First-principles data

At the ωB97M-V/C-PCM//B3LYP-D4 level, the HF-assisted Si(NH2)3-N(SiH3)2 + H2O reaction (aqueous Si–N cleavage, silicon nitride cluster model) (3 further explicit waters, etchant at 1 mol/L, associative path) (remark: this method missed its lab check) shows a free energy of the pre-reaction complex with respect to the isolated reactants at 25 °C of 16.3 kJ/mol, a Gibbs free energy change at 25 °C from the separated reactants to transition state 1 (Si-O bond-forming step) of 40.1 kJ/mol, a relative free energy ΔG of the adduct IM1 at 25 °C (separated reactants taken as zero) of 6.2 kJ/mol, a ΔG(TS2, 2 H transfers) vs. separated reactants at 25 °C of 21.6 kJ/mol, a ΔG of the second intermediate vs. separated reactants (adduct, 25 °C) of 12.5 kJ/mol and a relative free energy of TS3 (2 H transfers, 25 °C, isolated reactants = 0) of 24.8 kJ/mol.

At the r2SCAN ΔSCF on r2SCAN+rVV10 geometries level, a Si atom (in C4H11NSi; bonded to N and 2 C, and to O of the surface) of the adsorbed product of the step O-SiMe2(NMe2)* + H → O-SiMe2(NMeCH2)* + H2 (earlier: SiMe2(NMe2)2 binds at O-H and loses NMe2 as HNMe2) on α-cristobalite SiO2(101) with 4.9 single silanols per nm² (coverage 0.61 per nm²) (remark: not checked against measurements; the product may have lower forms) shows a ΔBE(Si 2p3/2) relative to Si bound to 2 N and 2 C in BDMADMS vapor of 1.09 eV, an initial-state part of the Si 2p3/2 shift (relative to Si bonded to 2 N and 2 C in gaseous SiMe2(NMe2)2) of 1.51 eV and a final-state (screening) part of the Si 2p3/2 shift (relative to Si bonded to 2 N and 2 C in gaseous SiMe2(NMe2)2) of -0.42 eV.

According to harmonic transition-state theory on RPBE//rev-vdW-DF2, the reaction of adsorbed HF with adsorbed O to form adsorbed OH and adsorbed F on copper (111) has a log10 of the reverse rate coefficient in s⁻¹ per surface site at 300 °C, for unit coverages of the reacting species of 9.6.

At the r2SCAN with half a core hole level, an O atom (neighbours Ga at 1.90 Å (which has 5 O), Zn at 1.91 Å (4 O), Zn at 2.12 Å (5 O), In at 2.16 Å (6 O)) in amorphous In-Ga-Zn-O (In:Ga:Zn = 3:1:1) (defect-free, quenched sample 1, 1 eV broadening, energy scale calibrated to ZnO's measured peak) (remark: not checked against measurements; a learned potential made the glass) shows an O K-edge XAS peak cross-section (1st of 2 peaks) of 1.41 Mb and a σ_abs at O K-edge peak 2 of 2 of 0.83 Mb.